Compound; Case; Functional; Remark; Reverse activation barrier from the separately adsorbed products [eV]
surface reaction SiH3CH3* → SiH2CH3* + H* on CsCl-type RuSi (110), Ru/Si-terminated, carrying 14.4 Si per nm² beforehand; 0.97 nm² cell; rev-vdW-DF2; "this method missed its lab check on clean surfaces' barriers; the surface itself rearranges"; 1.15